Calculated properties

Na$_2$GaBO$_4$ (space group I-4) by r2SCAN -> modulus of elasticity in shear 52 GPa, tensile modulus 134 GPa
GdB (space group R-3m) by r2SCAN+rVV10 -> maximum on-site magnetic moment 7.22 Bohr magnetons, saturation magnetic polarisation J$_s$ 2.66 T, magnitude of the spin polarisation of the Fermi-level density of states 29 %, ferromagnetic stabilization energy relative to the lowest competing magnetic order 19 meV per magnetic atom
Cd3TeS2 (space group Fdd2) by r2SCAN+rVV10 -> enthalpy of formation -0.67 eV/atom
Bi$_{24}$HfSb$_7$Se$_{48}$ (space group Cm) by r2SCAN+rVV10 -> enthalpy of formation -0.40 eV/atom
CaBi$_2$Se$_4$ (space group R-3m) by vdW-DF3-opt2 -> volume 28.1 Å³ per atom
Zr$_3$TiO$_8$ (space group I-42m), (001) facet by RPBE -> RPBE adsorption energy of H 0.69 eV
Sc$_6$CoSb$_2$ (space group P-62m) by r2SCAN+rVV10 -> particle elongation (Gibbs–Wulff construction) 1.13, flatness of the equilibrium crystal habit 1, Wulff area ratio A$_{hkl}$/A$_{total}$ for the dominant form 26 %, ⟨γ⟩_Wulff 1.32 J/m^2, energy of formation for a particle 5 nanometres in size -0.442 eV/atom, Wulff crystal sphericity 0.97
SrAs2S4 (space group P1), (011) surface by r2SCAN -> surface formation energy 0.20 J/m^2